Hf2WPd (P4/mmm), +4.5% uniaxial strain along [110] by BEEF-vdW → volume 19 A^3/atom
Cs4AuBr3 (Cmmm) by GAM → Debye characteristic temperature from elastic data 103.4 K
BaMgSe2 (Cmcm), on the lattice of BaMgS2 by DFT (r2SCAN) → computed direct gap Eg,dir 2.260 eV
Cs2CaH2F2 (I4/mmm), at 1 GPa by BEEF-vdW (remark: without LO-TO splitting) → maximum zone-center phonon frequency (no LO-TO splitting) 913 cm-1